Simulation summary

Na2Ag4NbBiTe8 [Amm2] / optB86b-vdW (remark: doubtful: it includes the strain energy of another functional's geometry) / energy of mixing from NaAg2NbTe4 and NaAg2BiTe4 in the I-42m structure: 4.110 meV/atom